Simulation summary

Q: What does GGA-PBE give for the (010) surface of M'-yttrium orthotantalate (film thickness 16.6 Å)?
A: The ionization energy is 7.5 eV.

Task: estimate the PBE+D3(BJ) result for an atomically thin sheet of rhombohedral BiSbTe$_{3}$ in R3m (2-layer slab) (remark: doubtful).
Answer: ionization energy 4.9 eV

Q: What does HSE06@PBE give for a sheet of 3R-MoSe2 in R3m (2 layers) (remark: doubtful)?
A: The ionization energy is 5.2 eV.

Q: What does LDA give for the (0001) surface of hexagonal tripotassium phosphide (K$_{3}$P) in P6$_{3}$/mmc (film thickness 4.9 Å)?
A: The ionization energy is 2.3 eV.